[DFT-r2SCAN] monoclinic W₂TaGeSi₅ in C2: E_f = -0.2 eV/atom
[DFT-HSE06] monoclinic Te₈S in C2: average volume per atom = 36 Å3/atom
[DFT-r2SCAN] monoclinic Zn₂Te₇O₁₆(010) in C2: surface energy γ = 0.3 J/m^2
[DFT-r2SCAN] monoclinic Ga₃CuZr₂ in Cm: phonon-limited resistivity along the most conductive direction at 300 K = 21.17 μΩ-cm
[DFT-r2SCAN] hexagonal CdAg₄Ba(112̄0) in P6̄m2: work function Φ = 3.6 eV
[r²SCAN's bands fitted to HSE06's (with spin-orbit coupling)] monoclinic CuLiCl₄ in P2₁/c: energy gap Eg of the band structure used, at the HSE06+SOC level = 1.51 eV
[r²SCAN+rVV10] tetragonal ZnScSb in P4/nmm: average volume per atom = 21 Å3/atom
[DFT-HSE06] ilmenite-type VCuO₃ in R3̄: E_f = -1.7 eV/atom
[r²SCAN+D4] trigonal AuSbTe₄ in P3̄m1: net magnetization = 0.0 Bohr magnetons per atom
[DFT-r2SCAN] monoclinic Co₄W₂Ti₂CaNaGeAs₅ in Pm: lattice thermal conductivity along the most conductive direction at 300 K (BTE, r2SCAN) = 11.04 W/(m·K)
[DFT-r2SCAN] Y4SiS3 in I4/mmm, (100) surface: surface energy γ = 0.7 J/m^2
[DFT-r2SCAN] tetragonal TaAgSi₂O₇ in P4bm: net magnetization = 0.0 Bohr magnetons per atom
[DFT-HSE06] monoclinic VCrRbO₃F₃ in P2₁/m (remark: the magnetic order is undecided): largest atomic magnetic moment = 2.40 μB, magnetization = 0.27 T, energetic preference for ferromagnetism over the lowest-lying alternative ordering = 0.0 meV per magnetic atom
[Boltzmann equation in PET-OMat, on a structure that the potential relaxed and DFT didn't] monoclinic Ag₂Co₂InP₃O₁₂ in C2/c, temperature: 300 (remark: without scattering by spins): isotropic average of the lattice thermal conductivity κl at 300 K from MLP-based BTE calculations = 1.12 W/(m·K), phonon thermal conductivity in the direction of highest conductivity at 300 K from Boltzmann transport calculations with an ML potential = 1.35 W/(m·K), lowest directional lattice thermal conductivity at 300 K from the Boltzmann transport equation with a machine-learning interatomic potential = 0.78 W/(m·K), highest-to-lowest directional ratio of lattice thermal conductivity κl at 300 K obtained by solving the BTE with a machine learning potential (MLP) = 1.73, average lattice thermal conductivity without isotope scattering at 300 K from the Boltzmann transport equation with a machine-learned interatomic potential = 1.12 W/(m·K), κ_lat (a axis, 300 K, MLIP-BTE) = 1.30 W/(m·K)
[DFT-r2SCAN] tetragonal Bi₄Sn₂Au₂Pt₄Ni₄Y₅Lu₅Sb₄ in I4̄: crystal density = 10.29 g/cm³, cohesive energy = 4.87 eV/atom
[Boltzmann equation in PET-OMat, on a structure that the potential relaxed and DFT didn't] orthorhombic Zn₂Dy₂SrBa₂P₂O₅ in Cmc2₁, temperature: 300: average phonon linewidth-to-frequency ratio at 300 K from the Boltzmann transport equation with a machine-learned interatomic potential = 9.90 %
[DFT-r2SCAN] trigonal TiAl₂FeN₄ in P3m1, wavelength: 555, thickness: 200: minimum plasma energy over polarizations = 0.00 eV, ratio of the second-largest to the largest principal plasma energy = 0.87, R at 555 nm = 23 %, negative of the ratio of the real to the imaginary part of the permittivity at 555 nm = 0.00, lightness L* = 55, a* = 3
[DFT-r2SCAN] orthorhombic Re₂CrCa₂O₁₂(111) in Pba2, spin-unpolarized (remark: perhaps lowered by a distortion): surface energy γ = 0.3 J/m^2
[r²SCANh] Na2CuTiO4 in P-1: calculated bandgap energy = 2.9 eV
[DFT-HSE06] monoclinic AlSb₃O₆ in P2₁: calculated bandgap energy = 3.6 eV
[an independent-particle absorption spectrum (r²SCAN, shifted to HSE06's gap)] CaLa2ZnTi2O9 in P21/c, gap: HSE06, wavelength: 589, thickness: 500: calculated offset of the absorption edge above Eg = 0.14 eV, 589 nm refractive index = 2.21, birefringence at 589 nm = 0.013
[DFT-HSE06] orthorhombic Nb₃CsO₈ in Cmcm: average volume per atom = 16 Å3/atom
[DFT-r2SCAN] trigonal Mo₂In₃Pb₃S₄ in P3m1: crystal density = 7.50 g/cm³, energy relative to competing phases = 62 meV atom⁻¹, cohesive energy = 3.66 eV/atom, Fermi-level density of states = 0.31 per eV per atom
[DFT-r2SCAN] orthorhombic lutetium borate (LuBO₃) in Cmcm: bulk modulus K = 187 GPa
[DFT-r2SCAN] OsS2 in Pnnm, (210) surface (remark: may be polar): surface energy γ = 1.6 J/m^2
[DFT-r2SCAN] orthorhombic Hf₃MgB₈(012) in Pmmm: surface energy γ = 2.9 J/m^2
[r²SCAN, quasi-harmonic to first order] cubic Ni₄MnMgGe₂ in Fd3̄m: r2SCAN-calculated average linear thermal expansivity at T = 300 K = 17.3 10⁻⁶/K, linear thermal expansivity α averaged from 300 K to 1000 K using the r2SCAN meta-GGA = 18.1 10⁻⁶/K, thermodynamic Gruneisen parameter γth at T = 300 K from the r2SCAN meta-GGA = 2.43, r2SCAN thermal pressure coefficient at 300 K = 7.74 MPa/K
[DFT-r2SCAN] orthorhombic Zn₅Ta in Cmmm: average volume per atom = 15 Å3/atom
[r²SCAN+U] RbCuO2 in Pmmm: net magnetization = 0.0 Bohr magnetons per atom
[DFT-r2SCAN] trigonal AlIn₂F₉(0001) in P321: surface energy γ = 0.9 J/m^2
[DFT-HSE06] La2ZnO4 in Pnma: calculated smallest direct gap = 4.40 eV, calculated energy gap including spin-orbit interaction = 4.36 eV, crystal density = 5.60 g/cm³, energy relative to competing phases = 36 meV atom⁻¹
[DFT-r2SCAN] orthorhombic Ni₃FeB₂(131) in Fmm2: surface energy γ = 2.3 J/m^2